Simulation summary

Crystal; Space group; System; Functional; Distance r from the core center, most stable site [angstrom]
Ir; Fm-3m; Fe on Ir's site at the 1/2⟨110⟩ 60° dislocation, Burgers vector 1/2⟨110⟩, line along ⟨110⟩, glide plane (111), one defect per 8.1 Å of line; DFT (PBEsol); 1.6